compound; system; theory; remark; result
H-terminated Si0.5Ge0.5(100)-(2×1) with one H per dimer atom; etch step (*Ge)2(*SiH)Ge• + ClF3(g) → (*Ge)2(*SiH)GeF + ClF2(g) (the dangling bond taking F from ClF3), lateral cell size: 1.22 nm²; r2SCAN+rVV10; "not checked against measurements; a structure isn't fully relaxed; one random arrangement of the alloy; other bonds change too"; "reaction energy (from the separated reactants to the separated products) -2.78 eV; desorption energy of the gaseous product 2.33 eV"
reaction Si(CH3)2(OCH(CH2N(CH3)2)(CH3))* → Si(CH3)(OCH(CH2N(CH3)2)(CH3))* + CH3* on Ni(111); -; RPBE//rev-vdW-DF2; not checked against measurements; reaction energy (each species adsorbed separately) 0.02 eV
CHOH* → CH* + OH* step on the ScSi(010) slab with Sc and Si in its terminating layer (bulk axis order c < a < b); -; rev-vdW-DF2; not checked against measurements; reaction energy (each species adsorbed separately) -2.11 eV
the reaction TiCpCl3* + SiI3* → TiCpCl2* + SiClI3* on Si-terminated C49-TiSi2(021) (axes a < c < b); -; r2SCAN+rVV10//rev-vdW-DF2; "this method puts whole depositions too far uphill; an adsorbed state has a lower form, perhaps behind a barrier; the surface itself rearranges; an adsorbate has partly split"; reaction energy (each species adsorbed separately) -0.16 eV
Ru(10-10) with 1.1 F per nm² on its terrace; etch step *Ru + *F → RuF(g) (the Ru is an adatom, and takes F from the terrace), 0.92 nm² cell; r2SCAN+rVV10; "not checked against measurements; r2SCAN+rVV10's magnetism here may be an artefact"; "reaction energy (to the adsorbed products, before desorption) 0.05 eV; reaction energy (to the adsorbed product in its lowest form found) -0.30 eV"
amorphous La2Hf2O7; reaction La-O + H2O → La-OH + H-O of one molecule with one La-O bond, lowest found in a search over such bonds; PBE0-D3(BJ) on r2SCAN+rVV10 geometries; "the same calculation in r2SCAN+rVV10 missed its lab check on reaction energies; a learned potential made the glass; the search is unsure in glasses with a metal; the attacked bond doesn't fully break; the energy may include a settling of the glass"; reaction energy (from the free gas and the empty glass, negative if favourable) -1.77 eV
the reaction Si3H8* + F* → SiH3SiH2SiH2* + HF* on Si-terminated hexagonal MoSi2(10-11); -; optB88-vdW//rev-vdW-DF2; "not checked against measurements; a bond is so stretched that an adsorbate may be little more than its pieces"; reaction energy (each species adsorbed separately) 0.52 eV
the reaction H2* → 2 H* on Ir(211) precovered with 2.2 (EtCp) per nm²; 1.82 nm² cell; RPBE//rev-vdW-DF2; not checked against measurements; reaction energy (each species adsorbed separately) -0.97 eV
GaF3(01-12) + 1 GaF3 unit; ligand transfer F* + Si(CH3)4 → CH3* + SiF(CH3)3, which hands CH3 to the added Ga atom (originally bonded to 6 F), in-plane supercell area: 2.01 nm2; RPBE//r2SCAN+rVV10; "not checked against measurements; a surface atom is also pulled from its site; the product has a lower form"; "reaction energy (from the separated reactants to the separated products) -1.36 eV; desorption energy of the gaseous product 0.03 eV"
*CH3C(CH)CH3 → *CH3C(C)CH3 + *H on the Al/Ru-terminated RuAl(110) facet; -; rev-vdW-DF2; not checked against measurements; reaction energy (each species adsorbed separately) -0.50 eV
reaction HfCpNCl* → HfCpCl* + N* on Hf/N-terminated HfN(100); -; r2SCAN+rVV10//rev-vdW-DF2; this method puts whole depositions too far uphill; reaction energy (each species adsorbed separately) 2.04 eV
NO(a) → N(a) + O(a) dissociation step on the Pt(111) facet; -; optB88-vdW//rev-vdW-DF2; not checked against measurements; reaction energy (each species adsorbed separately) -0.05 eV
surface reaction HCOOH* → HCOO* + H* over Mo(110) in the presence of 2.3 adsorbed acac groups per nm²; 1.75 nm² cell, acac: acetylacetonate; RPBE//rev-vdW-DF2; "not checked against measurements; the layer has a lower arrangement that the search missed"; reaction energy (each species adsorbed separately) -0.97 eV
GaN(0001), with three F for every four top Ga atoms; etch step *GaF + *N + HF(g) + H2O(g) → *GaF-F + *N-H + H2O(g), where F is shared with Ga (HF splitting its H-F bond over GaF and N, with H2O as the proton's relay), at a site where one N atom starts bonded to Ga at 1.95, Ga at 1.97, Ga at 1.98, Ga at 1.99 Å, 1.05 nm² cell; ωB97M-V//r2SCAN+rVV10; "not checked against measurements; other bonds change too; the polar slab has an unscreened field; the product isn't quite the equation's"; reaction energy (from the separated reactants to the adsorbed products, before desorption) -2.11 eV
amorphous SiO2 with 4.1 OH per nm²; "reaction O-H* + O-Zr(NEt2)3* → (O)2Zr(NEt2)2* + HNEt2 (later ligand exchange; following O-H* + Zr(NEt2)4 → O-Zr(NEt2)3* + HNEt2; the grafted Zr is bonded to one O of the surface), 1.45 nm² cell"; HSE06-D3(BJ)//r2SCAN+rVV10 with a ωB97M-V cluster correction; "not checked against measurements; may be largely strain; one patch of a glass that a learned potential made"; "reaction energy (to the separated products) -0.16 eV; reaction energy (to the adsorbed products, before desorption) -0.65 eV; desorption energy of the gaseous product 0.50 eV"
clean (010) facet of β-Ga2O3; ligand transfer O* + TiF4 → O-TiF3* + F*, which hands F to a top Ga atom (originally bonded to 3 O), in-plane supercell area: 1.37 nm2; RPBE//r2SCAN+rVV10; "not checked against measurements; includes a rearrangement of the surface; other bonds change too; the surface is metastable, as it has a lower form"; reaction energy (from the separated reactants to the product, at the best site found) -2.25 eV